With PET-OMAD-S+D3(BJ) (machine-learned potential), we obtain for InGaSSe (Cm) a formation energy of -0.55 eV/atom. With MACE-MPA-0 (machine-learned potential), we obtain for Hf1 N4 Si2 (Pm) a formation energy of -1.15 eV/atom. With r2SCAN meta-GGA, we obtain for an isolated sheet of Al5 Ga1 Se6 a formation energy of -0.81 eV/atom. With SevenNet-l3i5+D3(BJ) (machine-learned potential), we obtain for MgCd3O4 (Pm) a formation energy of -1.42 eV/atom. Calculations on C1 Ge2 Si2 Sn1 (Imm2) with MACE-MPA-0 (machine-learned potential) (remark: doubtful: it relaxed to a cell whose proportions differ from the given one's by over 8%) yield a formation energy of 0.28 eV/atom. With PET-OMAD-S (machine-learned potential), we obtain for Ge5 Si1 (Imm2) a formation energy of 0.01 eV/atom. With r2SCAN meta-GGA, we obtain for antifluorite K2ReCl6 (Fm-3m) (remark: not the ground state; doubtful: it includes the strain energy of another functional's geometry) a formation energy of -1.55 eV/atom. As measured, K2ReCl6 (Fm-3m) has a formation enthalpy of -1310.4 kJ/mol (298 K). With DFT-LDA, we obtain for InGaZnO4 (R3m) a formation energy of -1.94 eV/atom. With PET-MAD-S 1.6 (machine-learned potential), we obtain for C1 N3 Ta4 (Fmm2) a formation energy of -1.17 eV/atom. Calculations on orthorhombic NiGe (Pnma) with GGA-PBEsol yield a formation energy of -0.38 eV/atom. Calculations on Hf1 O6 S2 Ti3 (C2/m) with GGA-PBE yield a formation energy of -2.49 eV/atom. Calculations on Nb1 P2 Ta1 (Pc) with GGA-PBE (remark: doubtful: it includes the strain energy of another functional's geometry) yield a formation energy of -1.01 eV/atom. With optB88-vdW, we obtain for an isolated sheet of Hf1 Se4 W1 (Cm) (1L) a formation energy of -0.72 eV/atom. Calculations on Mg1 O6 Sn2 Zn1 (R3) with GGA-PBE (remark: doubtful: it includes the strain energy of another functional's geometry) yield a formation energy of -1.78 eV/atom. Calculations on Mo1 Ni1 Pt1 (Imm2) with RPBE (remark: doubtful: it includes the strain energy of another functional's geometry) yield a formation energy of -0.22 eV/atom. Calculations on an isolated sheet of Ga4 Se3 Te1 (P2/m) (1L) with PBE+rVV10L (remark: doubtful: it includes the strain energy of another functional's geometry) yield a formation energy of -0.45 eV/atom. With WC, we obtain for Pb3 Sn1 (P3m1) a formation energy of 0.30 eV/atom. Calculations on Li3 O4 Sb1 (I4/mmm) with MACE-MPA-0 (machine-learned potential) yield a formation energy of -1.94 eV/atom. Calculations on LiAsSe2 (Cc) with r2SCAN meta-GGA yield a formation energy of -0.64 eV/atom. With r2SCAN meta-GGA, we obtain for Ge3 Si7 (Imm2) (remark: doubtful: it includes the strain energy of another functional's geometry) a formation energy of 0.02 eV/atom. Calculations on Cd4S3O (Pm-3m) with DFT-LDA yield a formation energy of -0.77 eV/atom. Calculations on Hf2 N4 Zr1 (Fd-3m) with GGA-PBEsol yield a formation energy of -1.76 eV/atom. Calculations on F8 Ge2 Pb1 Sn1 (P1) with DFT-LDA (remark: doubtful: it relaxed to a cell whose proportions differ from the given one's by over 8%) yield a formation energy of -2.44 eV/atom. Calculations on Ac3 La1 (Pm-3m) with PET-OMat-S (machine-learned potential) yield a formation energy of 0.01 eV/atom.